Calculated properties

* ordered Bi2Te2.5Se0.5 (C2/m): r2SCAN+rVV10 elongation of the equilibrium shape 1.22, flatness of the equilibrium shape 1.44, share of the equilibrium shape on its main form of face 36 %, mean surface energy of the equilibrium shape 0.301 J/m², formation energy of a 5 nm particle -0.117 eV per atom, sphericity of the equilibrium shape 0.88
* RbO2 (rubidium superoxide) (Immm): r2SCAN meta-GGA elongation of the equilibrium shape 1.11, flatness of the equilibrium shape 1.03, share of the equilibrium shape on its main form of face 65 %, mean surface energy of the equilibrium shape 0.15 J/m², formation energy of a 5 nm particle -0.911 eV per atom, sphericity of the equilibrium shape 0.80
* UPt2Ga (P6_3/mmc): r2SCAN meta-GGA elongation of the equilibrium shape 1, flatness of the equilibrium shape 1.11, share of the equilibrium shape on its main form of face 33.5 %, mean surface energy of the equilibrium shape 1.42 J/m², formation energy of a 5 nm particle -0.681 eV per atom, sphericity of the equilibrium shape 0.97
* Li4Ca2MgSi2N6 (C2/m): r2SCAN+rVV10 elongation of the equilibrium shape 1.01, flatness of the equilibrium shape 1.384, share of the equilibrium shape on its main form of face 35 %, mean surface energy of the equilibrium shape 1.30 J/m², formation energy of a 5 nm particle -1.068 eV per atom, sphericity of the equilibrium shape 0.88
* K2ZnSe2 (Ibam): r2SCAN+rVV10 elongation of the equilibrium shape 1.32, flatness of the equilibrium shape 1.23, share of the equilibrium shape on its main form of face 32 %, mean surface energy of the equilibrium shape 0.36 J/m², formation energy of a 5 nm particle -1.140 eV per atom, sphericity of the equilibrium shape 0.90
* ScSi (scandium monosilicide) (Pnma): r2SCAN meta-GGA elongation of the equilibrium shape 1.07, flatness of the equilibrium shape 1.13, share of the equilibrium shape on its main form of face 31 %, mean surface energy of the equilibrium shape 1.43 J/m², formation energy of a 5 nm particle -0.656 eV per atom, sphericity of the equilibrium shape 0.93
* Li6Bi2O7 (P2_1/c): r2SCAN meta-GGA elongation of the equilibrium shape 1.08, flatness of the equilibrium shape 1.032, share of the equilibrium shape on its main form of face 53 %, mean surface energy of the equilibrium shape 0.41 J/m², formation energy of a 5 nm particle -1.643 eV per atom, sphericity of the equilibrium shape 0.86
* infinite-layer LaNiO2: r2SCAN meta-GGA elongation of the equilibrium shape 1, flatness of the equilibrium shape 1.29, share of the equilibrium shape on its main form of face 36.2 %, mean surface energy of the equilibrium shape 1.19 J/m², formation energy of a 5 nm particle -2.329 eV per atom, sphericity of the equilibrium shape 0.95
* CaCu5-type lanthanum pentanickel (P6/mmm): r2SCAN meta-GGA elongation of the equilibrium shape 1.09, flatness of the equilibrium shape 1, share of the equilibrium shape on its main form of face 33 %, mean surface energy of the equilibrium shape 1.87 J/m², formation energy of a 5 nm particle -0.034 eV per atom, sphericity of the equilibrium shape 0.97
* ZnTe (zinc telluride): r2SCAN+rVV10 elongation of the equilibrium shape 1, flatness of the equilibrium shape 1, share of the equilibrium shape on its main form of face 98 %, mean surface energy of the equilibrium shape 0.45 J/m², formation energy of a 5 nm particle -0.431 eV per atom, sphericity of the equilibrium shape 0.911 [experiment: surface energy = 0.56 J/m² ((110) face, fracture energy, fracture experiments)]
* Zr2CoAs (P21/m): r2SCAN meta-GGA elongation of the equilibrium shape 1.03, flatness of the equilibrium shape 1.024, share of the equilibrium shape on its main form of face 29 %, mean surface energy of the equilibrium shape 1.57 J/m², formation energy of a 5 nm particle -0.595 eV per atom, sphericity of the equilibrium shape 0.92
* Y2NiGa (P2_1/m): r2SCAN meta-GGA elongation of the equilibrium shape 1.09, flatness of the equilibrium shape 1.18, share of the equilibrium shape on its main form of face 27 %, mean surface energy of the equilibrium shape 1.13 J/m², formation energy of a 5 nm particle -0.324 eV per atom, sphericity of the equilibrium shape 0.91